First-principles data

Within PET-OMat-S+D3(BJ) (machine-learned potential), SnPt2S2Se4 (C2) (remark: doubtful: it relaxed to a cell whose proportions differ from the given one's by over 8%) is found to have a bulk modulus B0 of 43 GPa. Within DFT-PBEsol, YCuGa2Al4 (P4/mmm) is found to have a bulk modulus B0 of 90 GPa.